First-principles data

Calculations on CO adsorbed on the clean anatase TiO2(001) surface (coverage 0.78 per nm², intact) with r2SCAN+rVV10 (remark: the real surface's reconstruction is left out; the surface is metastable, as it has a lower form; a bond of the surface opens) yield a deformation energy of the surface of 2.80 eV, a distortion energy of the adsorbate, E_dist,ads of 0.90 eV, an interaction term of the adsorption energy, with adsorbate and surface in their deformed geometries of -5.25 eV, an E_ads,nl (nonlocal dispersion part of the adsorption energy) of -0.13 eV, a change in zero-point energy upon adsorption of 0.11 eV and a maximum adsorbate vibrational wavenumber (harmonic approximation) of 1480 cm⁻¹.